When TaSSe (P6_3mc) (with the lattice vectors of ReSSe) is calculated with optB88-vdW, the calculated bandgap energy is 0.00 eV. In experiments on unstrained TaSSe (phase not stated), the band gap is 0 eV (a metal, no gap).